- La_Ti in the TiN(001)/a-HfO2/TiN(001) stack, 0.7 Å from the terminating plane of the electrode at interface 1, local bonding 5 N + 1 O, density per area 8.6×10¹³ cm⁻²: HSE06 (remark: one site in one model; a hybrid's energy for a metal is a doubtful reference; not checked against measurements) formation energy at the electrode's Fermi level (against double hcp La and hcp Ti) 1.64 eV